With r2SCAN meta-GGA, we obtain for In3Al2GaP2As4 (space group #5) (remark: doubtful: it includes the strain energy of another functional's geometry) an enthalpy of formation of -0.47 eV/atom.